Calculated properties

Q: What does r2SCAN on HSE06 geometries give for a Ti substitutional on La in hexagonal lanthana (P-3m1) (charge 0, spin 1/2, about Cs symmetry, nucleus: O with 1 Ti at 1.98 Å and 3 La at 2.36 to 2.37 Å, 1.98 Å from the atom with the most spin) (remark: the sign means little, as η is near 1)?
A: The e²qQ/h for ¹⁷O is -1.63 MHz.

Task: estimate the r2SCAN on HSE06 geometries result for a Tc substitutional on Al in corundum (aluminum oxide) (charge +2, spin 1, about C1 symmetry, nucleus: O with 3 Al at 1.88 to 2.04 Å and 1 Tc at 1.93 Å, 1.93 Å from the atom with the most spin).
Answer: e²qQ/h for ¹⁷O -2.82 MHz and net spin within the atom's Voronoi cell 0.131 electrons

Q: What does r2SCAN on HSE06 geometries give for La on Hf's site next to a vacancy of O in HfSiO4 (I41/amd) (charge -2, spin 1/2, about Cs symmetry, nucleus: O with 1 Si at 1.70 Å and 2 Hf at 2.09 to 2.28 Å, 2.28 Å from the atom with the most spin)?
A: The e²qQ/h for ¹⁷O is -2.29 MHz and the net spin within the atom's Voronoi cell is 0.007 electrons.

Q: What does r2SCAN on HSE06 geometries give for the vacancy-N pair (Va_O–N_O) in rock-salt magnesia (charge 0, spin 1/2, about C2v symmetry, nucleus: O with 6 Mg at 2.06 to 2.14 Å, 3.68 Å from the atom with the most spin, mean of 4 alike)?
A: The e²qQ/h for ¹⁷O is 0.72 MHz and the net spin within the atom's Voronoi cell is 0.013 electrons.

Task: estimate the HSE06 result for a Cr substitutional on Hf in HfZrO4 (HZO) (Pc) (polar orthorhombic phase, Hf and Zr in alternate (001) planes, charge -1, spin 3/2, about C1 symmetry, nucleus: O with 1 Cr at 2.00 Å, 1 Hf at 2.03 Å and 1 Zr at 2.15 Å, 2.0 Å from the atom with the most spin) (remark: the sign means little, as η is near 1).
Answer: e²qQ/h for ¹⁷O 2.45 MHz and η 0.94

Task: estimate the DD-PBE0 on HSE06 geometries result for a Nb substitutional on Zr in monoclinic zirconium dioxide (P2_1/c) (charge 0, spin 1/2, about C1 symmetry, nucleus: O with 1 Nb at 2.00 Å and 2 Zr at 2.10 to 2.15 Å, 2.0 Å from the atom with the most spin) (remark: the sign means little, as η is near 1).
Answer: e²qQ/h for ¹⁷O 1.47 MHz

Task: estimate the r2SCAN on HSE06 geometries result for the N-C pair (N_O–C_O) in orthorhombic HfO2 (hafnia) (Pca2_1) (charge 0, spin 1/2, on the O site with 4 Hf at a mean 2.18 Å and the O site with 4 Hf at a mean 2.18 Å, about C1 symmetry, nucleus: O with 3 Hf at 2.01 to 2.26 Å, 2.59 Å from the atom with the most spin) (remark: the electron may be partly the host's own).
Answer: e²qQ/h for ¹⁷O 1.71 MHz and net spin within the atom's Voronoi cell 0.031 electrons

Task: estimate the r2SCAN on HSE06 geometries result for Cu on Zn's site next to Si on Zn's site in wurtzite ZnO (P63mc) (charge +2, spin 1/2, about C1 symmetry, nucleus: O with 1 Cu at 1.89 Å and 3 Zn at 1.96 to 2.01 Å, 1.89 Å from the atom with the most spin).
Answer: e²qQ/h for ¹⁷O -2.50 MHz and net spin within the atom's Voronoi cell 0.124 electrons

Task: estimate the r2SCAN on HSE06 geometries result for N on O's site next to S on O's site in α-quartz SiO2 (P3221) (charge 0, spin 1/2, about C1 symmetry, nucleus: O with 2 Si at 1.61 to 1.62 Å, 3.12 Å from the atom with the most spin).
Answer: e²qQ/h for ¹⁷O -5.23 MHz and net spin within the atom's Voronoi cell 0.008 electrons

Q: What does DD-PBE0 on HSE06 geometries give for a Cr substitutional on Sn in cassiterite (stannic oxide) (charge +2, spin 1, about C2v symmetry, nucleus: O with 1 Cr at 1.88 Å and 2 Sn at 2.13 to 2.16 Å, 1.88 Å from the atom with the most spin, mean of 4 alike) (remark: the sign means little, as η is near 1)?
A: The e²qQ/h for ¹⁷O is 4.12 MHz.

Q: What does r2SCAN on HSE06 geometries give for the Fe-Al pair (Fe_Ga–Al_Ga) in monoclinic gallium(III) oxide (charge 0, spin 5/2, on the Ga site with 6 O at a mean 2.00 Å and the Ga site with 6 O at a mean 2.00 Å, about C1 symmetry, nucleus: O with 2 Ga at 1.83 to 1.95 Å and 1 Fe at 1.96 Å, 1.96 Å from the atom with the most spin)?
A: The e²qQ/h for ¹⁷O is 4.17 MHz and the net spin within the atom's Voronoi cell is 0.154 electrons.

Q: What does r2SCAN on HSE06 geometries give for vanadium (V, which isn't a vacancy) on Ti's site in rutile TiO2 (P42/mnm) (charge 0, spin 1/2, about C2v symmetry, nucleus: O with 3 Ti at 1.91 to 2.02 Å, 4.62 Å from the atom with the most spin, mean of 4 alike) (remark: its structure isn't quite that of the measured centre)?
A: The e²qQ/h for ¹⁷O is 1.31 MHz and the net spin within the atom's Voronoi cell is 0.000 electrons.

Q: What does r2SCAN on HSE06 geometries give for the O-O pair (O_i–O_i) in cubic yttria (charge -1, spin 1/2, about C1 symmetry, nucleus: O with 1 O at 2.22 Å and 4 Y at 2.26 to 2.36 Å, 2.22 Å from the atom with the most spin) (remark: this charge is never the stable one)?
A: The e²qQ/h for ¹⁷O is -5.74 MHz and the net spin within the atom's Voronoi cell is 0.371 electrons.